First-principles data

Task: estimate the PBE result for β-brass (CuZn) (Pm-3m).
Answer: electronic density of states near the Fermi level (within about 0.2 eV) 0.252 states/eV per atom and ⟨vF⟩ 13.40 10⁵ m/s

Q: What does LDA give for WMoSiN (Pmm2) (+2% uniaxial strain along [010])?
A: The electronic density of states near the Fermi level (within about 0.2 eV) is 0.404 states/eV per atom and the ⟨vF⟩ is 3.815 10⁵ m/s.

Q: What does PBE give for TaMoCo4 (F-43m)?
A: The electronic density of states near the Fermi level (within about 0.2 eV) is 1.716 states/eV per atom.

Task: estimate the LDA result for GeZnSSe (No. 38).
Answer: electronic density of states near the Fermi level (within about 0.2 eV) 0.326 states/eV per atom and ⟨vF⟩ 5.466 10⁵ m/s

Task: estimate the LDA result for RuCoAl2 (P4/mmm).
Answer: electronic density of states near the Fermi level (within about 0.2 eV) 0.556 states/eV per atom and ⟨vF⟩ 4.011 10⁵ m/s

Task: estimate the PBEsol result for Sn2Au3Pd3 (No. 38) (fixed Co3Au3Sn2 cell).
Answer: electronic density of states near the Fermi level (within about 0.2 eV) 0.372 states/eV per atom

Q: What does SCAN give for SnIn2CdO6 (No. 187)?
A: The electronic density of states near the Fermi level (within about 0.2 eV) is 0.089 states/eV per atom.

Task: estimate the SCAN result for AgIn (Pm-3m).
Answer: electronic density of states near the Fermi level (within about 0.2 eV) 0.379 states/eV per atom and ⟨vF⟩ 12.68 10⁵ m/s